DFT (r2SCAN) gives monoclinic BiPtF$_7$ (P2$_1$/c) a B/G of 1.98, a longitudinal sound velocity of 3.48 km s⁻¹, a transverse acoustic velocity of 1.91 km s⁻¹, an average acoustic velocity of 2.13 km s⁻¹, a Debye temperature of 258 K and a minimum lattice thermal conductivity of 0.67 W m-1 K-1. r2SCAN+U+rVV10 predicts that tetragonal Cs$_2$RbCr$_2$Cl$_7$ (I4/mmm) has a N_3d(E$_F$) of Cr in states/(eV·Cr atom) of 0.91 and a N_3p(E$_F$) of Cl in states/(eV·Cl atom) of 0.070. DFT (r2SCAN) gives Y2MnGe2 (C2/m) an elastic constant C$_{46}$ of 1.6 GPa. r2SCAN+rVV10 predicts that triclinic C$_{17}$H$_{11}$Cl$_6$NO$_4$ (P-1) has a C 2p electron count per atom (filled states) of 2.5, a normalized first moment of the occupied C 2p projected density of states about the VBM of -5.11 eV, a H 1s electron count per atom (filled states) of 0.7, a normalized first moment of the occupied H 1s projected density of states about the VBM of -5.13 eV, an O 2p electron count per atom (filled states) of 4.4 and a normalized first moment of the occupied O 2p projected density of states about the VBM of -3.43 eV. DFT (r2SCAN) predicts that tetragonal RhIrGa$_2$ (P4/mmm) has an average Bader volume of Rh of 16.1 Å^3, an average Bader volume of Ir of 18.1 Å^3 and an average Bader volume of Ga of 10.3 Å^3. r2SCAN+U predicts that ZnNiSnO4 (Imma) has a ∂E$_g$/∂p of 17.9 meV/GPa, a theoretical V(dE_g/dV) of -3.00 eV, a theoretical V(∂E$_g$^dir/∂V) of -3.00 eV, a d ln μ/d ln V of the magnetic moment μ of 0.01 and an inverse volume compressibility of 168 GPa. r2SCAN+rVV10 shifted to the HSE06 gap gives monoclinic BiHgO$_2$Cl (P2$_1$/m) a zero-frequency electronic refractive index of 2.20, a clamped-ion dielectric permittivity ε(∞) of 4.84, a 589 nm refractive index of 2.29, a long-wavelength Δn of 0.101, a birefringence at 589 nm of 0.098 and an Abbe value of 16. DFT (r2SCAN) predicts that monoclinic Sc$_4$Ti$_2$In$_3$N$_3$ (C2/c) has a formation enthalpy of -1.30 eV per atom. r2SCAN+U gives triclinic Li$_4$CrNbW$_2$O$_{12}$ (P1) a Néel temperature T$_N$ of 4.1 K, a mean-field transition temperature T$_{MF}$ of 10 K and a Curie–Weiss θ of -18 K. r2SCAN + SOC gives tetragonal Co$_2$FeSi (P4/mmm) a total spin magnetisation (μ₀M_spin) of 1.54 T. In experiments on Co2FeSi (Fm-3m), the saturation magnetisation is 1.546 T (bulk). DFT (r2SCAN) gives monoclinic Li$_8$CuN$_3$ (C2/m) an E_above_hull of 0.0 meV per atom, an E$_{coh}$ of 3.01 eV per atom and a theoretical density of 2.08 g/cc. r2SCAN+U gives Rb2UBr2Cl4 (C2/m) a m$_e$* (DOS) of 11 m_e, an effective DOS N$_c$ (T = 300 K) of 8.9e+20 cm^-3, an E(next same-spin CB) − E(lowest CB) of 0.00 eV, a separation between the spin-up and spin-down conduction band minima of 0.93 eV, a hole effective mass of 19 m_e and a hole DOS mass m$_{dh}$ of 7.6 m_e. DFT (r2SCAN) predicts that monoclinic Rh$_2$Ga$_9$ (P2$_1$/c) has a Bader partial charge averaged over Rh sites of -1.01 e and a Bader partial charge averaged over Ga sites of 0.22 e. hybrid DFT (HSE06) predicts that tetragonal ordered BaHf$_{0.125}$Ti$_{0.875}$O$_3$ (I4mm) has a theoretical electronic band gap E$_g$ with SOC included of 3.34 eV. r2SCAN+rVV10 gives orthorhombic BaSnOS (Pbcm) an electron effective mass along the b axis of 0.88 m_e, a c-axis electron effective mass of 1.0 m_e and an effective mass of electrons along the crystallographic a axis of 4.6 m_e. DFT (r2SCAN) predicts that monoclinic Mg$_6$AgIn$_2$ (C2/m) has an elastic constant C$_{11}$ of 71.6 GPa, an elastic constant C$_{12}$ of 39.0 GPa, an elastic constant C$_{13}$ of 34.0 GPa, an elastic constant C$_{22}$ of 75.8 GPa, an elastic constant C$_{23}$ of 30.0 GPa and an elastic constant C$_{33}$ of 80.1 GPa. DFT (r2SCAN) gives trigonal Np$_2$CmO$_6$ (P-3m1) a total moment μ$_{tot}$ of 12 μB per formula unit, a magnetisation μ$_{0M}$ of 1.17 T and a spin polarization at the Fermi level of 100 %. DFT (r2SCAN) gives NbCuGa (P21/m) an absorption cross section per particle volume (C$_{abs}$/V) for a small sphere immersed in water, 400 to 700 nm of 11 μm²/μm³ and an absorption cross section per particle volume (C$_{abs}$/V) for a small sphere immersed in water, 700 to 1350 nm of 5.1 μm²/μm³. DFT (r2SCAN) gives tetragonal NaCa$_2$PuF$_8$ (I4/mmm) a Ca–F nearest-neighbor distance of 2.36 Å, a Pu–F nearest-neighbor distance of 2.38 Å and a Na–F nearest-neighbor distance of 2.43 Å. r2SCAN+U gives triclinic LaNp$_4$O$_{12}$ (P-1) an EFG V$_{zz}$ (La) of 9.44 ×10²¹ V/m², a (V$_{xx}$ − V$_{yy}$)/V$_{zz}$ at the La site of 0.63, a magnitude of C$_Q$(La) of 47.0 MHz and a highest nuclear quadrupole resonance frequency of lanthanum of 9.65 MHz. DFT (r2SCAN) predicts that NbRh3Al2 (P4/mmm) has a Rh–Al nearest-neighbor distance of 2.55 Å and a Nb–Rh nearest-neighbor distance of 2.81 Å. DFT (r2SCAN) gives tetragonal Hf$_2$ZrZn (P4/mmm) a width of the photon-energy range with hyperbolic dispersion of 0.00 eV and a ⟨ε$_2$^inter⟩ (800–2500 nm) of 34. DFT (r2SCAN) predicts that monoclinic La$_2$WO$_6$ (P2$_1$/c) has an E_above_hull of 61 meV per atom, an E$_{coh}$ of 6.87 eV per atom, a theoretical density of 6.74 g/cc and a formation energy with SOC of -3.207 eV per atom. Experimentally, La2WO6 (phase not stated) has a formation enthalpy of -2807 kJ/mol. DFT (r2SCAN) predicts that cubic PtAlGe (F-43m) has an interband ε$_2$ at 3 eV of 10 and an interband ε$_2$ at 5 eV of 7.0.